1. Ir4La2Si3Ti (space group P-4m2, no. 115): r²SCAN formation energy -1.1 eV per atom